Computed values

Q: What does r²SCAN+rVV10 give for CsInTe3Y (P21/m)?
A: The principal EFG component V_zz at the In site is 0.64 ×10²¹ V/m², the (V_xx − V_yy)/V_zz at the In site is 0.88, the absolute value of the nuclear quadrupole coupling constant of indium is 12.0 MHz and the highest In NQR frequency is 1.86 MHz.

Task: estimate the r²SCAN result for Pd8Sb2Si (C2/m).
Answer: principal EFG component V_zz at the Si site 2.32 ×10²¹ V/m², (V_xx − V_yy)/V_zz at the Si site 0.48, principal EFG component V_zz at the Sb site -2.69 ×10²¹ V/m², (V_xx − V_yy)/V_zz at the Sb site 0.90, absolute value of the nuclear quadrupole coupling constant of antimony 35.3 MHz and highest Sb NQR frequency 9.48 MHz

Task: estimate the r²SCAN+U+rVV10 result for KPbFe2Br8 (C2/m).
Answer: principal EFG component V_zz at the Fe site -7.64 ×10²¹ V/m² and (V_xx − V_yy)/V_zz at the Fe site 0.57

Task: estimate the r²SCAN+rVV10 result for As3SbTe4Y8 (R-3m).
Answer: principal EFG component V_zz at the Sb site 1.11 ×10²¹ V/m², (V_xx − V_yy)/V_zz at the Sb site 0.00, absolute value of the nuclear quadrupole coupling constant of antimony 14.6 MHz, highest Sb NQR frequency 4.38 MHz, principal EFG component V_zz at the As site 0.82 ×10²¹ V/m² and (V_xx − V_yy)/V_zz at the As site 0.92

Q: What does r²SCAN give for Al5Mn2Zr (I4/mmm)?
A: The principal EFG component V_zz at the Zr site is 0.26 ×10²¹ V/m², the (V_xx − V_yy)/V_zz at the Zr site is 0.00, the absolute value of the nuclear quadrupole coupling constant of zirconium is 1.09 MHz, the highest Zr NQR frequency is 0.328 MHz, the principal EFG component V_zz at the Mn site is 2.79 ×10²¹ V/m² and the (V_xx − V_yy)/V_zz at the Mn site is 0.00.

Task: estimate the r²SCAN result for Mg2Pd2Sn (P4/mbm).
Answer: principal EFG component V_zz at the Mg site 1.37 ×10²¹ V/m², (V_xx − V_yy)/V_zz at the Mg site 0.57, absolute value of the nuclear quadrupole coupling constant of magnesium 6.58 MHz, highest Mg NQR frequency 1.87 MHz, principal EFG component V_zz at the Pd site -2.56 ×10²¹ V/m² and (V_xx − V_yy)/V_zz at the Pd site 0.06

Q: What does r²SCAN give for AuNb6Pd (Cmmm)?
A: The principal EFG component V_zz at the Pd site is 2.82 ×10²¹ V/m², the (V_xx − V_yy)/V_zz at the Pd site is 0.12, the absolute value of the nuclear quadrupole coupling constant of palladium is 45.0 MHz and the highest Pd NQR frequency is 13.4 MHz.

Q: What does r²SCAN+U give for BiFeMg2O6 (R3)?
A: The principal EFG component V_zz at the Bi site is 7.59 ×10²¹ V/m², the (V_xx − V_yy)/V_zz at the Bi site is 0.01, the absolute value of the nuclear quadrupole coupling constant of bismuth is 77.4 MHz, the highest Bi NQR frequency is 12.9 MHz, the principal EFG component V_zz at the Fe site is 2.08 ×10²¹ V/m² and the (V_xx − V_yy)/V_zz at the Fe site is 0.04.

Q: What does r²SCAN give for Au4CaInY2 (R-3m)?
A: The principal EFG component V_zz at the Ca site is -1.06 ×10²¹ V/m², the (V_xx − V_yy)/V_zz at the Ca site is 0.00, the absolute value of the nuclear quadrupole coupling constant of calcium is 1.05 MHz, the highest Ca NQR frequency is 0.225 MHz, the principal EFG component V_zz at the Y site is 1.54 ×10²¹ V/m² and the (V_xx − V_yy)/V_zz at the Y site is 0.00.

Task: estimate the r²SCAN result for RbEuIrH6 (F-43m).
Answer: principal EFG component V_zz at the Rb site 0.00 ×10²¹ V/m², principal EFG component V_zz at the Eu site 0.00 ×10²¹ V/m², principal EFG component V_zz at the Ir site 0.00 ×10²¹ V/m², principal EFG component V_zz at the H site 1.15 ×10²¹ V/m², (V_xx − V_yy)/V_zz at the H site 0.02 and absolute value of the nuclear quadrupole coupling constant of hydrogen 0.080 MHz

Task: estimate the r²SCAN result for CaSn6Sr2 (C2/m).
Answer: principal EFG component V_zz at the Sr site -1.82 ×10²¹ V/m², (V_xx − V_yy)/V_zz at the Sr site 0.70, absolute value of the nuclear quadrupole coupling constant of strontium 13.4 MHz, highest Sr NQR frequency 2.15 MHz, principal EFG component V_zz at the Ca site 0.69 ×10²¹ V/m² and (V_xx − V_yy)/V_zz at the Ca site 0.83

Q: What does r²SCAN give for Ga2Ni4Zn3 (C2/m)?
A: The principal EFG component V_zz at the Ga site is 4.49 ×10²¹ V/m², the (V_xx − V_yy)/V_zz at the Ga site is 0.07, the absolute value of the nuclear quadrupole coupling constant of gallium is 18.6 MHz and the highest Ga NQR frequency is 9.29 MHz.

Task: estimate the r²SCAN result for ClO4TmW (P-1).
Answer: principal EFG component V_zz at the W site 9.67 ×10²¹ V/m², (V_xx − V_yy)/V_zz at the W site 0.66, principal EFG component V_zz at the Cl site 4.01 ×10²¹ V/m², (V_xx − V_yy)/V_zz at the Cl site 0.72, absolute value of the nuclear quadrupole coupling constant of chlorine 7.92 MHz and highest Cl NQR frequency 4.29 MHz

Task: estimate the r²SCAN+rVV10 result for Ba2CdF2Te2 (P-4m2).
Answer: principal EFG component V_zz at the Ba site 6.21 ×10²¹ V/m², (V_xx − V_yy)/V_zz at the Ba site 0.60, absolute value of the nuclear quadrupole coupling constant of barium 35.4 MHz, highest Ba NQR frequency 18.8 MHz, principal EFG component V_zz at the Cd site -1.27 ×10²¹ V/m² and (V_xx − V_yy)/V_zz at the Cd site 0.00

Q: What does r²SCAN give for La5PtCu2 (I4/mcm)?
A: The principal EFG component V_zz at the Cu site is 5.41 ×10²¹ V/m², the (V_xx − V_yy)/V_zz at the Cu site is 0.40, the absolute value of the nuclear quadrupole coupling constant of copper is 28.8 MHz and the highest Cu NQR frequency is 14.8 MHz.

Task: estimate the r²SCAN result for O6Rb5Rh2 (C2/c).
Answer: principal EFG component V_zz at the Rh site -8.84 ×10²¹ V/m² and (V_xx − V_yy)/V_zz at the Rh site 0.44